DFT results

DFT (PBE) gives a (0001) slab of Al1 Ga1 O3 (R-3, No. 148) (slab thickness = 4.5 Å) a surface energy of 1.00 J m-2.
r2SCAN meta-GGA gives the neutral Pt self-interstitial (Pt<sub>i</sub>) in K1 Pt2 S3 (R-3m, No. 166) (24-site supercell, all Δμ = 0 relative to the elemental phases) a formation enthalpy of 0.86 eV.
DFT (PBE) gives a (001) slab of MnP-type NiSi (slab thickness = 14.0 Å) an average nearest-neighbor distance of 2.284 Å, a film thickness (nucleus to nucleus) of 12.62 Å and a shortest interatomic distance d<sub>min</sub> of 2.256 Å.
r2SCAN meta-GGA gives H at the O position (H<sub>O</sub>) in alpha-PbO2-type GeO<sub>2</sub> (Pbcn, No. 60) (site fraction 1/16) a ΔE<sub>sub</sub> of 5.03 eV.
r2SCAN meta-GGA predicts that a neutral Co vacancy (V<sub>Co</sub>) in cobalt blue (CoAl<sub>2</sub>O<sub>4</sub>) (56-site supercell) has a total magnetization of the cell of 2.966 Bohr magnetons and a maximum spin magnetic moment on a single atom of 2.592 Bohr magnetons.
DFT (PBE) predicts that a (11-20) slab of Ag1 Br1 Ga1 N1 (R3m, No. 160) (slab thickness = 10.0 Å) has an electron affinity of 5.49 eV.
r2SCAN+D3(BJ)+SOC predicts that a (0001) slab of beta-Sn<sub>3</sub>N<sub>4</sub> (P6<sub>3</sub>/m, No. 176) (slab thickness = 8.6 Å) (remark: doubtful: it includes the strain energy of another functional's geometry) has a surface energy of 1.98 J m-2.
HSE06 hybrid DFT gives ordered Sn<sub>0.0625</sub>Si<sub>0.25</sub>Ge<sub>0.6875</sub> (Pm, No. 6) (remark: doubtful: it includes the strain energy of another functional's geometry) a formation energy referenced to the Pm phases of Sn<sub>5</sub>Ge<sub>11</sub> and Si<sub>5</sub>Ge<sub>11</sub> of 16.49 meV atom⁻¹.
PET-OMat-S (machine-learned potential) predicts that ordered Sn<sub>0.5</sub>Ge<sub>0.25</sub>Si<sub>0.25</sub> (R3m, No. 160) has a lowest zone-centre optic mode frequency (negative when imaginary) of 46.59 cm⁻¹.
WC gives a (110) slab of Ag1 Li1 Mg2 (Fm-3m, No. 225) (slab thickness = 7.1 Å) (remark: doubtful: it includes the strain energy of another functional's geometry) a surface energy of 0.88 J m-2.
DFT (PBEsol) gives the neutral Al self-interstitial (Al<sub>i</sub>) in Al2 Ga4 N1 P5 (C2, No. 5) (36-site supercell, all Δμ = 0 relative to the elemental phases) a formation enthalpy of 2.47 eV.
r2SCAN meta-GGA predicts that a neutral Y vacancy (V<sub>Y</sub>) in tetragonal YC<sub>2</sub> (I4/mmm, No. 139) (24-site supercell) has a mean outward relaxation of the nearest neighbours around the defect of 0.056 Å and a maximum host-atom displacement of 0.069 Å.
PET-OMat-S+D3(BJ) (machine-learned potential) gives Zr substituting for Ti in cubic SrTiO3 (Pm-3m) (1 in 7) a ΔE<sub>sub</sub> of -0.43 eV.
GFN1-xTB (tight binding) predicts that ordered AgBr<sub>0.25</sub>Cl<sub>0.75</sub> (Pm-3m, No. 221) has a B<sub>0</sub> of 58 GPa.
PET-OMat-S (machine-learned potential) predicts that Li2SeS (P63mc) has a speed of sound (shear waves, polycrystal) of 2.346 km s⁻¹ and a Debye characteristic temperature from elastic data of 298.1 K.
MACE-MPA-0+D3(BJ) (machine-learned potential) predicts that an atomically thin sheet of ordered InSe<sub>0.75</sub>S<sub>0.25</sub> (Cm, No. 8) (1 monolayer) has an E<sub>f</sub> of -0.46 eV atom⁻¹.
MACE-MPA-0+D3(BJ) (machine-learned potential) predicts that spinel Y<sub>2</sub>CdSe<sub>4</sub> has an E<sub>f</sub> of -1.54 eV atom⁻¹.
DFT (PBEsol) gives ordered W<sub>0.5</sub>Mo<sub>0.5</sub>O<sub>3</sub> (P4mm, No. 99) an average volume per atom of 13.9 Å^3/atom.
PBE+D3 gives an atomically thin sheet of ordered Ga<sub>0.5</sub>Al<sub>0.5</sub>Te (P3m1, No. 156) (2 layers thick) (remark: doubtful) an IP of 4.46 eV.
DFT (PBE) predicts that a (001) slab of FeB-type YNi (slab thickness = 8.1 Å) has a WF of 3.08 eV.
DFT (PBEsol) gives ordered Sn<sub>0.5</sub>Ge<sub>0.5</sub> (Imm2, No. 44) a density of electronic states g(E) within roughly 0.4 eV on either side of the Fermi level of 0.111 states/eV per atom.
PET-OMat-S (machine-learned potential) predicts that Ru2 Sc1 Si2 Ta1 (Pmn2<sub>1</sub>, No. 31) has an E<sub>f</sub> of -0.76 eV atom⁻¹.
r2SCAN meta-GGA gives a (110) slab of chalcopyrite CuGaSe<sub>2</sub> (I-42d, No. 122) (slab thickness = 9.9 Å) an IP of 5.33 eV.
WC predicts that a (100)-oriented slab of Ag1 Cu1 In4 (~10 Å thick, outermost In replaced by Sn) has a theoretical band gap E<sub>g</sub> of 0.00 eV.
DFT (PBEsol) predicts that a (10-10) slab of Ba1 Na1 P1 (P-62m, No. 189) (slab thickness = 6.8 Å) has a surface energy of 0.64 J m-2.
rev-vdW-DF2 predicts that Sn2Ge2SeS2Te (Pm) (remark: doubtful: the gap is so narrow that the bands may be inverted) has a directionally averaged hole effective mass (harmonic mean) of 0.283 m₀.
DFT (PBEsol) predicts that the (001) surface of MnP-type PdGe (Pnma) (9.5 Å film) has a density of electronic states g(E) within roughly 0.2 eV on either side of the Fermi level of 0.520 states/eV per atom.
DFT (PBE) predicts that ordered Hf<sub>0.5</sub>Ti<sub>0.5</sub>GeO<sub>4</sub> (I-4m2, No. 119) has a calculated density of 6.092 g/cm³, an average nearest-neighbor distance of 1.813 Å, a lattice constant a of 6.585 Å, a lattice parameter c of 6.282 Å and a mean bond length at the Ge site for 4-fold coordination of 1.762 Å.
PET-MAD-S 1.6 (machine-learned potential) predicts that HfZrSi2 (Pmc21) has a G<sub>Hill</sub> of 89.84 GPa and a VRH-averaged elastic modulus E of 220.2 GPa.
DFT (PBEsol) predicts that Si3 V1 W3 Zr2 (Amm2, No. 38) has an E<sub>f</sub> of -0.46 eV atom⁻¹.
DFT (PBE) gives a (001) slab of B1 Cs1 Se3 (P2<sub>1</sub>/c, No. 14) (slab thickness = 12.2 Å) an average nearest-neighbor distance of 2.370 Å, a film thickness (nucleus to nucleus) of 12.17 Å and a shortest interatomic distance d<sub>min</sub> of 1.885 Å.
LDA (VWN) gives the neutral H interstitial (H<sub>i</sub>) in Pd (27-site supercell) (remark: doubtful) a density of electronic states g(E) within roughly 0.4 eV on either side of the Fermi level of 1.486 states/eV per atom.